r2SCAN+rVV10 predicts that polar orthorhombic (Pca21) HfO2 with La on 6.25% of the cation sites and Ta on 6.25% of the cation sites ((001) film at +2% biaxial strain, one quasi-random Hf28La2Ta2O64 cell) has an effective coordination number of La of 6.8, a mean bond length of La of 2.390 Å, an effective coordination number of Hf of 6.5, a mean bond length of Hf of 2.142 Å, an effective coordination number of Ta of 6.2 and a mean bond length of Ta of 2.042 Å.
ωB97M-V//PBE0-D3(BJ) predicts that the gas-phase reaction Rh(MeCp)(cod) + H2 → RhH(cod) + MeCpH (cod: 1,5-cyclooctadiene) (remark: not checked against measurements; the saddle lies below the separated products; oxidative addition wasn't searched) has an activation enthalpy at 298 K (one step, from separated reactants) of 162.4 kJ/mol, a Gibbs energy of activation at 298 K and 1 bar (one step, from separated reactants) of 196 kJ/mol, a Gibbs energy of activation at 500 K and 1 bar (one step, from separated reactants) of 221 kJ/mol and a Gibbs energy of activation at 700 K and 1 bar (one step, from separated reactants) of 246 kJ/mol.
ωB97M-V//ωB97X-D3(BJ) gives the ionizing collision of an electron with a free CFBrI molecule producing CFBr + I⁺ + 2e (remark: not checked against measurements) a thermochemical threshold energy at 0 K of 11.49 eV.
r²SCAN predicts that amorphous TiN with one added In atom (optimized from starting points in the largest free-volume pockets, avg. over sites) (remark: not checked against measurements; a learned potential made the glass; the glass settled further at some sites) has a solution energy (against bulk In) of 1.30 eV.
RPBE//r2SCAN+rVV10 gives the reaction SiH2Cl2(g) → SiHCl2* + H* (dissociative adsorption; SiHCl2 goes to the Ge atom and H to the Si atom) at the two atoms of one dimer (bare Ge and bare Si) on clean Ge(001) 2×1 (A = 2.56 nm² per surface cell) (remark: r2SCAN+rVV10 missed its lab check on barriers) an activation barrier (from the adsorbed state) of 0.26 eV, a transition-state energy (relative to the separated reactants) of 0.67 eV, a reverse barrier of 1.74 eV and an overall barrier (largest rise from any state to a later one) of 0.67 eV.
a collision-limit estimate on ωB97M-V//PBE0-D3(BJ) predicts that the gas-phase reaction TeMeBr → TeMe + Br (remark: not checked against measurements; spin-orbit coupling is treated only roughly) has a log10 of an upper bound on the high-pressure rate constant in s⁻¹ (200 °C) of -6.5, a log10 of an upper bound on the high-pressure rate constant in s⁻¹ (300 °C) of -2.7 and a log10 of an upper bound on the high-pressure rate constant in s⁻¹ (400 °C) of 0.0.
LAK on r2SCAN geometries predicts that a Zn atom (bonded to 4 O; 3.88 Å from the defect) at interstitial H (charge -1; as H on metal; nearest metals Zn at 1.6 Å, Zn at 1.8 Å, Zn at 3.3 Å, Ga at 3.4 Å and Ga at 3.7 Å) in low-density a-InGaZnO4 (ρ = 5.24 g/cm³) (remark: such values missed their lab check; a learned potential made the glass; usually not the lowest form at this charge) has a quadrupole coupling C_Q of ⁶⁷Zn of 35.7 MHz.
r2SCAN+rVV10 gives a rutile-based superlattice of TiO2 and GeO2 layered parallel to the (100) plane (alternating 7 and 1 cation layers, stress-free, space group P2/m) (remark: not checked against measurements) a mean bond length of Ti of 1.952 Å, a shortest bond of Ti of 1.922 Å, an effective coordination number of Ti of 6, a largest displacement of Ti from its ideal site of 0.07 Å, a mean bond length of Ge of 1.905 Å and a shortest bond of Ge of 1.888 Å.
r2SCAN+SOC predicts that Ni1 Si3 Sr1 [I4mm] (r2SCAN lattice parameters and atomic positions) has a ballistic conductance per area (across the (001) plane) of 0.347 ×10¹⁵ S/m², a ballistic conductance per area (across the (100) plane) of 0.526 ×10¹⁵ S/m², a ballistic conductance per area (across the (110) plane) of 0.536 ×10¹⁵ S/m², a ballistic conductance per area (across the (101) plane) of 0.512 ×10¹⁵ S/m² and a ballistic conductance per area (across the (111) plane) of 0.528 ×10¹⁵ S/m².
RPBE + transition-state theory with r2SCAN vibrations predicts that Al3 Ti1 [I4/mmm] (Ti-rich by 0.2 at.%, D0_22 phase) (remark: the same calculation in r2SCAN missed its lab check on diffusion in compounds; a lower path may exist) has a Arrhenius activation energy at 300 °C of the net-transport (not tracer) diffusivity of Ti (along c) of 3.23 eV, a log10 of the net-transport (not tracer) diffusivity of Ti in cm²/s at 100 °C (along c) of -45.9, a log10 of the net-transport (not tracer) diffusivity of Ti in cm²/s at 300 °C (along c) of -30.7 and a log10 of the net-transport (not tracer) diffusivity of Ti in cm²/s at 400 °C (along c) of -26.5.
LAK on r2SCAN geometries predicts that an O atom (bonded to 4 In; 3.34 Å from the defect) at an O vacancy (charge 0; the missing O was bonded to 3 In; nearest metals In at 1.8 Å, In at 1.8 Å, In at 2.5 Å, In at 3.4 Å and In at 3.7 Å) in amorphous In2O3 (remark: such values missed their lab check; a learned potential made the glass) has a quadrupole coupling C_Q of ¹⁷O of -1.71 MHz.
ωB97M-V//ωB97X-D3(BJ) gives Mn⁺ production in the gas phase through e⁻ + MnBr → Mn⁺ + Br + 2e⁻ (remark: not checked against measurements; includes a large, rough spin-orbit shift) a thermochemical threshold energy at 0 K of 10.23 eV.
r2SCAN+rVV10 predicts that the band of the scissor of CH2 bonded to C and N (mixed with the antisymmetric deformation of CH3 bonded to C; antisymmetric deformation of CH3 bonded to N; 3 modes per cell) at the reacting site after the step O-H* + Hf(NEtMe)4 → O-Hf(NEtMe)3* + HNEtMe on (2×1)-reconstructed Ge(100) surface with each dimer capped by one OH and one H and all OH on the same side of the row (in-plane cell area of 1.3 nm²) (remark: the product may have lower forms) has a share of the named motion in the band of 49 %.
transition-state theory on rev-vdW-DF2//r2SCAN+rVV10 gives the reaction RuCpEt(CO)2 → C9H9O2Ru* + H* (by C-H scission; RuCpEt(CO)2 = dicarbonyl(cyclopentadienyl)(ethyl)ruthenium) on bare W(110) (1.13 nm² cell, gas at 10 Pa) (remark: this method missed its lab check on sticking probabilities) a log10 of the net rate per site in s⁻¹, ignoring competing reactions (150 °C) of 4.2, a log10 of the net rate per site in s⁻¹, ignoring competing reactions (250 °C) of 4.2, a log10 of the net rate per site in s⁻¹, ignoring competing reactions (350 °C) of 4.1 and a log10 of the net rate per site in s⁻¹, ignoring competing reactions (450 °C) of 4.1.
r2SCAN+rVV10 predicts that the band of the bend of OH bonded to Hf (one mode per cell) at the reacting site before the step O-H* + SiMe3(NMe2) → O-SiMe3* + HNMe2 on hydroxylated (-111) face of monoclinic-phase HfO2 with singly coordinated OH at 2.3 nm⁻² and bridging OH at 2.3 nm⁻² (in-plane cell area of 1.3 nm²) (remark: such values missed their lab check in r2SCAN+rVV10) has a harmonic wavenumber of 690 cm-1.
HSE06 on r2SCAN+rVV10 geometries predicts that a perovskite cell of 8 SrTiO3 units with 6 of its strontium atoms replaced by calcium (1 SQS cell, stress = 0) (remark: not checked against measurements; the perovskite cell's tilts and polarity may come from its cation order) has an energy relative to 0.25 perovskite SrTiO3 + 0.75 perovskite CaTiO3 of 35.4 meV per formula unit.
LDA predicts that the tetragonal (P42/nmc) phase of HfO2 doped with Tm on 12.5% of cation sites, with 3.12% of the O sites vacant for charge compensation (zero stress, one Hf28Tm4O62 special quasirandom structure (SQS)) (remark: not checked against measurements; the tetragonal cell is distorted, and is tetragonal only on average; nearer to cubic than to tetragonal) has a shortest edge of the pseudocubic cell of 5.043 Å, a middle edge of the pseudocubic cell of 5.053 Å and a longest edge of the pseudocubic cell of 5.062 Å.
RPBE on rescaled r2SCAN geometries gives a suspended (100)-oriented film, 1.83 nm in thickness, of Nb [Im-3m] (thickness of 11 atomic planes) (remark: not checked against measurements) an excess energy over the bulk crystal (0 K) of 0.267 eV/atom and an excess energy per nominal surface area (0 K) of 2.11 J/m².
optB88-vdW//rev-vdW-DF2 gives the cyclo[CH(CH2CH3)CH2CH2CH2CH2] surface species on nickel (111) (remark: the same calculation in rev-vdW-DF2 missed its lab check on binding energies) a harmonic free energy of adsorption at 10 Pa (200 °C) of 0.32 eV, a harmonic free energy of adsorption at 10 Pa (300 °C) of 0.58 eV and a harmonic free energy of adsorption at 10 Pa (400 °C) of 0.83 eV.
r²SCAN gives Ni on a lattice site in Au (remark: the same calculation in PBEsol missed its lab check) an isotropic principal value of the elastic dipole (positive if it expands the crystal) of -6.1 eV.
LAK on r2SCAN geometries predicts that an O atom (bonded to 1 Ga and 3 Zn; 3.28 Å from the defect) at an O vacancy (charge 0; the missing O was bonded to 1 Ga and 2 Zn; nearest metals Ga at 1.6 Å, Zn at 1.7 Å, Zn at 1.8 Å, In at 3.0 Å and Ga at 3.4 Å) in amorphous multicomponent oxide with In, Ga and Zn cations in a mole ratio of 5:1:3 (remark: such values missed their lab check; a learned potential made the glass) has a quadrupole coupling C_Q of ¹⁷O of -1.54 MHz.
transition-state theory on rev-vdW-DF2//r2SCAN+rVV10 gives the reaction O-H* + HfCl4 → O-HfCl3* + HCl at a full inhibitor layer of butyl(dimethylamino)dimethylsilane (bound by SiMe2(nBu)(NMe2) + H* → SiC6H15* + C2H7N; 2.1 per nm²) on amorphous SiO2 surface bearing 4.1 OH groups per nm² (surface cell area 1.45 nm², p = 10 Pa) (remark: not checked against measurements; an unconfirmed saddle; one patch of a glass that a learned potential made; the separated products may be too high; the slab has a lower form; with estimated vibrations) a log10 of the net rate per site in s⁻¹, ignoring competing reactions (150 °C) of -2.4, a log10 of the net rate per site in s⁻¹, ignoring competing reactions (250 °C) of -2.0 and a log10 of the net rate per site in s⁻¹, ignoring competing reactions (350 °C) of -1.7.
PBEsol on r2SCAN+rVV10 geometries predicts that aluminum replacing hafnium paired with a vacancy of oxygen at the 180-degree domain wall on (010) in polar orthorhombic (Pca21) HfO2 (opposite sign of tetragonal distortion in the two domains, no polar-layer offset, local Pbca structure, defect of charge +1 at fractional coordinates (0, 0, 0) and (0.25, -0.25, -0.25) of the paraelectric parent, 3-coordinated oxygen site, wall area 53 Å² per defect, oxygen crosses the cation plane as the wall moves) (remark: not checked against measurements) has a barrier for the same area of wall without the defect of 0.806 eV.
r²SCAN gives a Zn atom (bonded to 5 O; 3.90 Å from the defect) at an O vacancy holding two H (charge +2; as one H on metal and a hydroxyl; the missing O was bonded to 1 In and 3 Zn; nearest metals Zn at 1.8 Å, In at 2.0 Å, Zn at 2.4 Å, Zn at 2.4 Å and In at 3.6 Å) in amorphous multicomponent oxide with In, Ga and Zn cations in a mole ratio of 5:1:6 (remark: not checked against measurements; a learned potential made the glass; includes a lasting rearrangement of the glass; without the cell's charged background, about 0.2 eV higher per unit of positive charge; with the core hole its sign may differ) an initial-state Zn 1s binding-energy shift (relative to its element's mean in the defect-free film) of 0.17 eV and an initial-state Zn 1s binding-energy shift (relative to the same atom without the defect) of 0.35 eV.
r2SCAN+rVV10 on rescaled rev-vdW-DF2 geometries predicts that substitutional C at a lattice site 2.2 Å below the stepped Rh(211) surface (C displaced from the lattice site after relaxation) (remark: the same calculation in rev-vdW-DF2 missed its lab check on pure metals; the slab may have a lower magnetic state; metastable, as a structure with a displaced host atom lies lower) has a substitution energy (C taken from gaseous CH4 minus 2 H2, Rh returned to solid Rh) of 2.28 eV and a segregation energy (from the like site 4.5 Å deep, negative if this site is favored) of -1.40 eV.
ωB97M-V//ωB97X-D3(BJ) predicts that gaseous Hf(NH2)(NMe2) (name: amido(dimethylamido)hafnium) (remark: more diffuse functions might bind the anion more) has a Hf 5d share of the extra electron's orbital in the relaxed anion of 92 %, a share of the extra electron's orbital in the relaxed anion that lies outside the free atoms' occupied shells of 7 % and a root-mean-square radius of the extra electron's orbital in the relaxed anion of 1.8 Å.
CCSD(T)//ωB97X-D3(BJ) predicts that Si(SiH3)F2(g) dissociating to SiF2(g) and SiH3(g) (remark: not checked against measurements) has a bond dissociation energy at 0 K of 1.15 eV.
ωB97M-V//ωB97X-D3(BJ) predicts that the gas-phase dissociative ionization e⁻ + TeH(OMe) → Te(OMe) + H⁺ + 2 e⁻ (remark: not checked against measurements) has a thermochemical threshold energy at 0 K of 16.04 eV.
r²SCAN predicts that an O atom (bonded to 2 Ga and 1 Zn; 3.79 Å from the defect) at interstitial H (charge -1; as H on metal; nearest metals Zn at 1.6 Å, In at 2.0 Å, In at 3.3 Å, Ga at 3.4 Å and In at 3.6 Å) in amorphous multicomponent oxide with In, Ga and Zn cations in a mole ratio of 2:2:1 (remark: not checked against measurements; a learned potential made the glass; usually not the lowest form at this charge; includes a lasting rearrangement of the glass; without the cell's charged background, about 0.2 eV higher per unit of positive charge; with the core hole its sign may differ) has an initial-state O 1s binding-energy shift (relative to its element's mean in the defect-free film) of -0.02 eV and an initial-state O 1s binding-energy shift (relative to the same atom without the defect) of -0.14 eV.
r2SCAN+rVV10 gives wurtzite GaN doped with 33.3% La on the cation sites ((0001) film, 0% epitaxial strain, one Ga32La16N48 SQS supercell) an effective coordination number of Ga of 3.9, a mean bond length of Ga of 1.981 Å, an effective coordination number of La of 4.0, a mean bond length of La of 2.376 Å, an effective coordination number of N of 3.2 and a mean bond length of N of 2.019 Å.
harmonic transition-state theory on optB88-vdW//rev-vdW-DF2 predicts that cleavage of hydrogen from surface-bound CH3C(CH2)NCHC, with CH3C(CH)NCHC and H both staying adsorbed, on CoSi2(111) terminated by silicon (remark: the same calculation in rev-vdW-DF2 missed its lab check on barriers) has a log10 of the forward rate constant in s⁻¹ (200 °C) of 11.4, a log10 of the forward rate constant in s⁻¹ (300 °C) of 11.7, a log10 of the forward rate constant in s⁻¹ (400 °C) of 12.0 and a log10 of the backward rate constant in s⁻¹ (300 °C, per site at unit coverages) of 7.4.
r²SCAN predicts that an adsorbed Al atom on Al/Ni-terminated NiAl(110) (CsCl structure) (ideal bulk-truncated surface) (remark: not checked against measurements) has an effective formation energy (against the bulk, stoichiometric crystal at 300 °C) of 1.26 eV.